With hybrid DFT (HSE06), we obtain for magnesium indium gallium sulfide (MgInGaS4) in I-4 a calculated band gap of 3.3 eV. Calculations on Ba3MgGa in Cmcm with r2SCAN+rVV10 yield a calculated band gap of 0.0 eV. Calculations on Tc2Br3F3 in P2/c with hybrid DFT (HSE06) yield a calculated band gap of 2.5 eV. Calculations on americium molybdenum oxide (AmMoO4) in C2/c with hybrid DFT (HSE06) yield a calculated band gap of 0.8 eV. With hybrid DFT (HSE06), we obtain for C5H6AgN3O3 in P1 a calculated band gap of 3.6 eV. Calculations on Nd3Au3Bi4 intermetallic in I-43d with hybrid DFT (HSE06) (remark: 4f levels left out) yield a calculated band gap of 0.8 eV. With hybrid DFT (HSE06), we obtain for CrP2O7 in P2_1 a calculated band gap of 2.1 eV. Calculations on AlC3NH8Cl2 in P-1 with hybrid DFT (HSE06) yield a calculated band gap of 7.0 eV. With hybrid DFT (HSE06), we obtain for SrCmN2 in R-3m a calculated band gap of 0.0 eV. With hybrid DFT (HSE06), we obtain for cesium sodium copper chloride (Cs2NaCuCl6) in Fm-3m a calculated band gap of 1.4 eV. With hybrid DFT (HSE06), we obtain for manganese tungsten oxide (MnWO4) in Cmcm a calculated band gap of 4.6 eV. With hybrid DFT (HSE06), we obtain for La4O3N2 in C2/m a calculated band gap of 2.6 eV. Calculations on rhodium tin iridium oxide (RhSnIrO6) in P4_2nm with hybrid DFT (HSE06) yield a calculated band gap of 0.8 eV. Calculations on magnesium gold oxide (MgAuO2) in Cmmm with DFT (r2SCAN) yield a calculated band gap of 0.0 eV. Calculations on Na3NiCo3O8 in R-3m with r2SCAN+U yield a calculated band gap of 1.5 eV. Calculations on CoTiTaO6 in P42nm with hybrid DFT (HSE06) yield a calculated band gap of 2.8 eV. With hybrid DFT (HSE06), we obtain for calcium tungsten oxide (CaWO4) in I4_1/amd a calculated band gap of 6.0 eV. With r2SCAN+rVV10, we obtain for lithium thallium cerium sulfide (LiTl3Ce2S6) in C2/m a calculated band gap of 0.9 eV. With GW (G₀W₀@r2SCAN), we obtain for KTaB2O6 in Pmn2_1 a calculated band gap of 6.4 eV. Calculations on nickel ruthenium germanide (Ni14RuGe) in Amm2 with hybrid DFT (HSE06) yield a calculated band gap of 0.0 eV. With DFT (r2SCAN), we obtain for WMnFe intermetallic in Imma a calculated band gap of 0.0 eV. Calculations on ytterbium ruthenium osmium oxide (Yb2RuOsO6) in C2/m with hybrid DFT (HSE06) yield a calculated band gap of 0.5 eV. Calculations on CuZnGa in Pnma with DFT (r2SCAN) yield a calculated band gap of 0.0 eV. With r2SCAN+rVV10, we obtain for Al2GeBr8 in C2/m a calculated band gap of 3.7 eV.